Simulation summary

chalcopyrite magnesium silicon arsenide by derived from HSE06 and from an estimate of the branch point (r2SCAN+rVV10) → EBP − E_VBM (shifted) 0.701 eV